formula & system & method & remark & initial-state average ICOHP of the back bonds to Ti left unbroken, for surface O that gains 1 added H neighbors [eV] & post-modification mean ICOHP of surviving back bonds to Ti at surface O bonded to 1 added H [eV] \\
\hline
hydroxylated anatase TiO2(001), with 4.7 terminal OH per nm², after adsorbing 1.6 HF per nm² & 1.28 nm² cell & r²SCAN+rVV10 & a rebuilt layer, which a real surface needn't reach; from a provisional projection & -6.00 & -6.55 \\